* RuB₂/InGaP₂(001) interface: r2SCAN with HSE06 band edges (remark: this method failed its lab check) n-type SBH 0.90 eV, p-type SBH 0.84 eV
* ZrSi₂/InAlAs₂(001) interface: r2SCAN with HSE06 band edges (remark: this method failed a lab check: a barrier's change between two contacts on one III–V crystal; this method failed a lab check: a barrier's change between two nitrides or other such compounds on Si or Ge) n-type SBH 0.43 eV, p-type SBH 0.93 eV
* ZnTe(110) [F-43m]/CuAlTe₂(110) [I-42d] interface: r2SCAN+rVV10 with dielectric-dependent hybrid r2SCAN band edges (remark: this method missed its lab check) electron barrier from CuAlTe₂ into ZnTe -0.25 eV
* Zn₀.₈₇₅Hg₀.₁₂₅Se/GaSb₀.₃₁₂₅As₀.₆₈₇₅ heterostructure on GaAs(110): HSE06 + spin-orbit coupling (remark: this method failed a lab check: barrier for electrons) electron barrier from Zn0.875Hg0.125Se into GaSb0.3125As0.6875 0.267 eV
* W₅Si₃(101) [I4/mcm]/Nb₂O₅(100) [C2/c] interface: r2SCAN+rVV10 with HSE06 band edges (remark: this method failed a lab check: a barrier's change between two metals on one substrate) n-type SBH 0.42 eV, p-type SBH 3.69 eV
* single-layer WS₂/a-Mg₀.₇Hf₀.₃O₁.₃ interface: dielectric-dependent PBE0 (remark: a learned potential made the glass; this method failed its lab check) computed E_g,ins 5.996 eV
* TiSi(001)/Si(111) contact with N dopant atoms on interfacial Si sites, 1.95×10¹⁴ per cm²: r2SCAN meta-GGA (remark: another sort of site lies lower; the contact is strongly strained; a lone dopant may differ; an idealized interface; this method failed its lab check) segregation energy relative to bulk silicon -1.81 eV, ΔE_seg (TiSi bulk → interface) -1.20 eV, ΔE for impurity transfer (bulk Si → bulk TiSi) -0.61 eV
* C in place of Si at the interface of C49-TiSi2(010) on Si(001), 1.69×10¹⁴ per cm²: HSE06 hybrid DFT (remark: another sort of site lies lower; the contact is strongly strained; a lone dopant may differ; an idealized interface; the same calculation in r2SCAN failed its lab check) relative energy E_rel on an interior Si lattice site (main interface site taken as zero) 0.60 eV, ΔE (substituting for Si in Si atomic layer 3, relative to the main interface site) 0.27 eV, relative energy of the interface interstitial (main interface site as zero) -0.68 eV, energy difference between the substitutional Si site in the first atomic layer of C49-TiSi₂ and the main interface site (former minus latter) 0.00 eV, relative energy of a dopant substituting for Si in bulk C49-TiSi₂ (main interface site = 0) 0.71 eV